DFT results

vdW-DF gives Pt_Ni in NbIrNiZn [I-4m2] (1/8 substitution) (remark: doubtful: the average over energy may be far from the value at the Fermi level itself, and can even change the other way) a density of states within about 0.4 eV of the Fermi energy of 0.608 states/eV per atom.
DFT (PBEsol) gives V_Pt^0 in BaPtZn [P6_3/mmc] (36-site supercell) a density of states within about 0.4 eV of the Fermi energy of 0.461 states/eV per atom.
r2SCAN meta-GGA gives V_Pd^0 (12-fold site) in ZrPd5Ga [P4/mmm] (28-site supercell) a density of states within about 0.4 eV of the Fermi energy of 0.187 states/eV per atom.
LAK predicts that V5Rh4Pd [P4/mmm] has a density of states within about 0.4 eV of the Fermi energy of 0.983 states/eV per atom.
DFT (PBEsol) gives F_O in Cs3PtO4 [I4/mmm] (1/16 substitution) a density of states within about 0.4 eV of the Fermi energy of 0.874 states/eV per atom.
r²SCAN+SOC gives Ta4Nb2Mo [Cmmm] a density of states within about 0.4 eV of the Fermi energy of 0.886 states/eV per atom and a mixing enthalpy with respect to P6/mmm Ta4Nb3 and P6/mmm Ta4Mo3 of -6.923 meV atom⁻¹.
DFT-LDA gives Ba3Mg3Au6Zn2Cd [C2] a density of states within about 0.4 eV of the Fermi energy of 0.457 states/eV per atom.
r2SCAN meta-GGA gives ZrNi8Zn3 [P3m1] a density of states within about 0.4 eV of the Fermi energy of 0.953 states/eV per atom.
HSE12s gives TaNbMoRh [F-43m] a density of states within about 0.4 eV of the Fermi energy of 0.747 states/eV per atom.
r²SCAN+rVV10 predicts that Sr2MgAu4Ge3 [P-4m2] has a density of states within about 0.4 eV of the Fermi energy of 0.381 states/eV per atom.
revTPSS gives Au substituting for Ru (site 4 of 4) in Ru4Rh [P-3m1] (12.5% Au) a density of states within about 0.4 eV of the Fermi energy of 0.939 states/eV per atom.
r2SCAN meta-GGA predicts that Zr2Co3Al [P63/mmc] has a density of states within about 0.4 eV of the Fermi energy of 0.868 states/eV per atom.